Calculated properties

| formula | symmetry | functional | result |
|---|---|---|---|
| NiCrO2 (nickel chromium oxide) | P2_1/m, monoclinic | r2SCAN+U | largest atomic moment 2.47 μB; magnetisation 0.53 T; lead of parallel spins over the best other order -15 meV per magnetic atom |
| Cs2NiFeO4 (cesium nickel iron oxide) | P-1, triclinic | r2SCAN+U | largest atomic moment 3.62 μB; magnetisation 0.00 T; lead of parallel spins over the best other order -358 meV per magnetic atom |
| K16LiV8Mn7H48 | R3m, rhombohedral | r2SCAN+rVV10 | largest atomic moment 3.80 μB; magnetisation 0.34 T; size of the spin polarisation at Fermi level 100 % |
| Li2Co2(SO4)3 | Pbcn | r2SCAN+U | largest atomic moment 2.64 μB; magnetisation 0.00 T; lead of parallel spins over the best other order -3 meV per magnetic atom |